DFT results

CoGa2Se4 (I-42m) (under biaxial strain of +0.75% in the (001) plane) was studied in r2SCAN, where its magnetization M equals 0.0 Bohr magnetons per atom. Within HSE06, CoCu3 (C2/m) is found to have a magnetization M of 0.5 Bohr magnetons per atom. SrMnGe (P4/nmm) (uniaxial strain ε = -2% along [001]) was studied in AM05, where its magnetization M equals 0.7 Bohr magnetons per atom. TiWS2Te2 (P-6m2) (uniaxial strain ε = +2% along [11-20]) was studied in optB88-vdW (remark: doubtful: the cells may be in different spin or electronic states, so their differences needn't come from the stated change), where its magnetization M equals 0.0 Bohr magnetons per atom. Co2Pt2NiAl (P4mm) was studied in LDA+SOC, where its magnetization M equals 0.5 Bohr magnetons per atom. Within r2SCAN+rVV10, AcCuF6 (C2/m) (P = 10 GPa) is found to have a magnetization M of 0.0 Bohr magnetons per atom. B2 MnPd was studied in HSE03 (remark: not the ground state), where its magnetization M equals 2.4 Bohr magnetons per atom. MnCoTe (F-43m) was studied in TPSS, where its magnetization M equals 1.3 Bohr magnetons per atom.